First-principles data

S4 Si1 Zn2 [#121] by HSE06 hybrid DFT → E_form -0.9 eV per atom
La4Cu5Sb8 [P4mm] by r²SCAN, for the best-conducting or the mean polarisation (remark: above a zero of ε1 at 1.35 eV that is too damped to count) → lowest plasmon energy for the most conductive or the average polarisation 14.21 eV
Cu2 K2 S4 Th1 [#12] by HSE06 hybrid DFT → E_form -1.4 eV per atom
orthorhombic ZnSiN2 [Pna21] by DD-r²SCANH with spin-orbit coupling → calculated band gap 5.6 eV
In3 Ir2 Li3 [#160] by r2SCAN meta-GGA → volume per atom 16 A^3/atom
Zn3TeS2 [Cc] by r2SCAN meta-GGA → volume per atom 22 A^3/atom
O8 Sr2 Ti3 [#65] by r²SCAN+U → E_form -3.4 eV per atom
PbCuAsO4 [P-1] by r²SCANh → calculated band gap 3.1 eV
Hf5 N5 Zr1 [#12], (201) facet by r2SCAN meta-GGA → work function Φ 2.7 eV
Ag1 La1 O2 [#166] by r²SCANh → static dielectric constant ε_0 11
Li2 Mg1 S4 Sn1 [#82] by HSE06 hybrid DFT → calculated minimum vertical gap between the valence and conduction bands 3.62 eV, calculated band gap in the presence of spin-orbit coupling 3.60 eV
Nb3 Ti5 [#123], (001) facet by r2SCAN meta-GGA → surface energy γ 1.6 J/m2
Ba3 Ir1 [#62] by r2SCAN meta-GGA → E_form -0.1 eV per atom
MgAl2O4 spinel, temperature: 300 by HSE06 hybrid DFT → lattice thermal conductivity along the most conductive direction at 300 K from the Boltzmann transport equation with HSE06 36.16 W m⁻¹ K⁻¹, κ_L,avg (300 K, isotopically pure, BTE, HSE06) 36.59 W m⁻¹ K⁻¹, relative contribution of four-phonon processes to the scattering of heat-carrying modes at 300 K, from the Boltzmann transport equation with HSE06 3.0 %, phonon mean free path at which the normalized cumulative κ_L reaches 0.5 (BTE with HSE06, T = 300 K) 88.3 nm, a-axis lattice thermal conductivity at 300 K (BTE, HSE06) 36.16 W m⁻¹ K⁻¹, lattice thermal conductivity along the b axis at 300 K from the Boltzmann transport equation with HSE06 36.16 W m⁻¹ K⁻¹; vs lab value: thermal conductivity 14.6 W/(m K) (spinel, 298 K)
N3 O1 Zr4 [#65] by r2SCAN meta-GGA → volume per atom 12 A^3/atom
SmCu2Ge2 [I4/mmm] by r²SCAN, for the best-conducting or the mean polarisation (remark: above a zero of ε1 at 0.93 eV that is too damped to count) → lowest plasmon energy for the most conductive or the average polarisation 15.77 eV
Li3 O4 Ta1 [#13] by HSE06 hybrid DFT → E_form -2.6 eV per atom
SiS [Pnma] by r²SCAN+D4 → E_form -0.1 eV per atom
As1 Cu1 K2 [#63], (100) facet by r²SCAN+rVV10 → surface energy γ 0.4 J/m2
Mg1 P4 [#14] by Boltzmann equation in r²SCAN → relative coherence contribution to the lattice thermal conductivity at 300 K (BTE, r2SCAN) 2.36 %, max-to-min anisotropy ratio of the phonon thermal conductivity at 300 K from r²SCAN BTE calculations 1.52, minimum principal component of κ_ph(300 K) from the BTE at the r²SCAN level 6.02 W m⁻¹ K⁻¹, average phonon broadening relative to mode frequency at 300 K from the BTE with the r2SCAN functional 1.06 %, average κ_L (r2SCAN, 300 K) 7.66 W m⁻¹ K⁻¹
Be1 Cu1 Ga1 Se3 [#8] by HSE06 hybrid DFT → a-axis lattice thermal conductivity at 300 K (BTE, HSE06) 9.29 W m⁻¹ K⁻¹, lattice thermal conductivity along the b axis at 300 K from the Boltzmann transport equation with HSE06 10.94 W m⁻¹ K⁻¹, lattice thermal cond. κ_latt ∥ c (T = 300 K, HSE06, Boltzmann eq.) 8.58 W m⁻¹ K⁻¹, phonon mean free path at which the normalized cumulative κ_L reaches 0.5 (BTE with HSE06, T = 300 K) 147.6 nm, κ_L,avg (300 K, isotopically pure, BTE, HSE06) 9.82 W m⁻¹ K⁻¹, relative contribution of four-phonon processes to the scattering of heat-carrying modes at 300 K, from the Boltzmann transport equation with HSE06 11.2 %
Mg3 Ni1 O4 [#221], transition: Néel by r²SCAN linear response, Monte Carlo → AFM transition temperature T_N from linear-response J_ij 485 K
La2 S5 Zr1 [#62] by r2SCAN meta-GGA → net spin moment 0.0 μ_B/atom
Ge1 Si3 Ti2 [#59] by r2SCAN meta-GGA → ρ(300 K) for 8 nm × 8 nm wire (r2SCAN, SOC-corrected where applicable) 33.2 μΩ·cm, r2SCAN Drude scattering time τ of electrons at 300 K, including any SOC correction 28.1 fs, ρ_ph(77 K) from Ziman's formula (r2SCAN, with any SOC correction) 1.39 μΩ·cm, unscreened free-carrier plasma energy (r2SCAN meta-GGA, any SOC correction included) 2.97 eV, d ln ρ_e-ph/dT at T = 300 K (r2SCAN, SOC-corrected where applicable) 0.425 % per K, resistivity anisotropy ρ_max/ρ_min 3.32